bare monoclinic HfO2(-111), surface Hf atom (bonded to 6 O, and to Cl of the adsorbate; 1.1 Å below the adsorbate-free surface's top heavy atom; one of 2 alike) beside intact adsorbed TaCl5, coverage 0.76 per nm² / r²SCAN ΔSCF on r²SCAN+rVV10 geometries (remark: its lab check passed, but had no case like this; less sure for a transition metal in a compound) / Hf 4f7/2 CLS relative to the substrate component 0.12 eV / Hf 4f7/2 BE shift from the substrate line (initial-state part only) 0.11 eV / Hf 4f7/2 XPS shift due to final-state effects, measured from the substrate's own peak 0.01 eV